BMe3 adsorbed on bare Ru(0001), adsorbed without dissociation, 0.99/nm² by r2SCAN+rVV10 => q_ads (Bader, net) -0.29 e, change in work function on adsorption (ΔΦ) -0.85 eV